First-principles data

crystal; space group; system; method; semilocal ionisation energy [eV]; semilocal electron affinity [eV]
MnBi2YO8(001) surface; C2/m, No. 12; -; r2SCAN; 7.67; 6.86
Tl3LiCl6(010) surface; P21/c, No. 14; -; r2SCAN+rVV10; 7.39; 5.52
ScOBr(001) surface; Pmmn, No. 59; -; r2SCAN+rVV10; 7.59; 3.78
Li2PtCl6; R-3; (0001) surface; r2SCAN+rVV10; 7.83; 5.38